crystal; space group; case; theory; result
KHgSb (potassium mercury antimonide); P6₃/mmc, no. 194; neutral point defect V_{Hg}, 24-atom cell; PBE; calculated energy gap between occupied and unoccupied states 0.000 eV
intermetallic LiAg; R-3m, no. 166; -; PBEsol; density of electronic states g(E) within roughly 0.4 eV on either side of the Fermi level 0.288 states/eV per atom
CdTe (cadmium telluride); R3m, no. 160; under +1% of biaxial strain in the (111) plane; PBEsol; "lattice constant a 4.621 Å; unit-cell edge length c 11.19 Å"
intermetallic MgSnBi₂; R3m, no. 160; -; SevenNet-l3i5 (machine-learned potential); E_form 0.02 eV per atom
Cd₃SeTe₂; Imm2, no. 44; (010) slab, 6.7 Å film; r2SCAN; "nearest-neighbor distance averaged over all atoms 2.701 Å; slab thickness between the outermost nuclei 4.910 Å; shortest nearest-neighbor distance 2.637 Å"
SnGe (tin germanide); P6₃mc, no. 186; -; PBEsol; E_form 0.04 eV per atom
GeSi₂C₂Sn; I-4m2, no. 119; (100) slab, 5.3 Å film; PBE; "nearest-neighbor distance averaged over all atoms 2.033 Å; slab thickness between the outermost nuclei 4.637 Å; shortest nearest-neighbor distance 1.840 Å"
GaAlO3; R-3; (11-20) surface, 4.9 Å film; revPBE+D3(BJ); ionization potential (IP) 6.63 eV